Simulation summary

crystal & system & method & remark & mean F-Hf ICOHP (added F bonded to 2 Hf, with at least one of those over 0.6 Å above it) [eV] & mean F-Hf bond order ICOBI (added F bonded to 2 Hf, with at least one of those over 0.6 Å above it) \\
\hline
F-containing a-HfO$_{2}$ after O → 2 F exchange at 0.8 O/nm² (rearranged structure) & 1.20 nm² cell & r²SCAN+rVV10 & from a provisional projection; one patch of a glass that a learned potential made & -3.83 & 0.41 \\